{"compound": "orthorhombic HfNb2B4", "space_group": "Immm", "system": "gallium dopant on a boron site (9-fold site), substitution level 1/20", "method": "r²SCAN", "substitution energy [eV]": 2.38}
{"compound": "cubic TiVWMn", "space_group": "F-43m", "system": "chromium dopant on a manganese site, substitution level 1/8", "method": "AM05", "remark": "doubtful: it includes the strain energy of another functional's geometry", "substitution energy [eV]": 0.47}
{"compound": "monoclinic scandium digermanide", "space_group": "C2/c", "system": "zirconium dopant on a scandium site, substitution level 1/10", "method": "r2SCAN+SOC", "remark": "doubtful: it includes the strain energy of another functional's geometry", "substitution energy [eV]": -0.24}
{"compound": "tetragonal CaRh2GaSi", "space_group": "I4mm", "system": "arsenic dopant on a silicon site, substitution level 1/5", "method": "BEEF-vdW", "remark": "doubtful: it includes the strain energy of another functional's geometry", "substitution energy [eV]": 0.18}
{"compound": "trigonal NaCuCdS2", "space_group": "P3m1", "system": "silver dopant on a cadmium site, substitution level 1/9", "method": "optPBE-vdW", "remark": "doubtful", "substitution energy [eV]": 0.68}
{"compound": "WV2O6", "space_group": "P42/mnm", "system": "As substituting for V, 1 in 8", "method": "GGA-PBEsol", "remark": "doubtful: the cell isn't fully relaxed", "substitution energy [eV]": 3.87}
{"compound": "monoclinic LaRuSi2", "space_group": "P2_1/m", "system": "gold dopant on a ruthenium site, substitution level 1/8", "method": "LDA", "remark": "doubtful: it includes the strain energy of another functional's geometry", "substitution energy [eV]": 0.82}
{"compound": "Ba2Nb5O9", "space_group": "P4/mmm", "system": "Na substituting for Nb (5-fold site), 1 in 10", "method": "rev-vdW-DF2", "remark": "doubtful: it includes the strain energy of another functional's geometry", "substitution energy [eV]": 1.10}
{"compound": "tetragonal WCoPt2", "space_group": "I4/mmm", "system": "hafnium dopant on a tungsten site, substitution level 1/9", "method": "PET-OMat-S (machine-learned potential)", "substitution energy [eV]": -2.55}
{"compound": "Pt5Pd", "space_group": "P4/mmm", "system": "Li substituting for Pd, 1 in 4", "method": "r²SCAN", "substitution energy [eV]": -1.38}
{"compound": "Ba2BiNbO6", "space_group": "C2/c", "system": "Pb substituting for Ba (site 2 of 2), 1 in 8", "method": "optB88-vdW", "remark": "doubtful: it includes the strain energy of another functional's geometry", "substitution energy [eV]": 4.19}
{"compound": "tetragonal Pt2SSe", "space_group": "P-4m2", "system": "antimony dopant on a sulfur site, substitution level 1/8", "method": "HSE", "substitution energy [eV]": 2.23}
{"compound": "cubic Ni3Sb", "space_group": "Pm-3n", "system": "bismuth dopant on an antimony site, substitution level 1/8", "method": "GGA-PBEsol", "substitution energy [eV]": 1.14}
{"compound": "trigonal InGaAsSb", "space_group": "P3m1", "system": "cadmium dopant on an indium site, substitution level 1/9", "method": "r²SCAN", "substitution energy [eV]": 0.60}
{"compound": "Ga6Al2N5P3", "space_group": "Cm", "system": "Si substituting for P (site 3 of 3), 1 in 6", "method": "GGA-PBEsol", "remark": "doubtful", "substitution energy [eV]": 1.79}
{"compound": "SrCuTaS4", "space_group": "P21/m", "system": "Mg substituting for Cu, 1 in 4", "method": "MACE-MPA-0 (machine-learned potential)", "substitution energy [eV]": -1.22}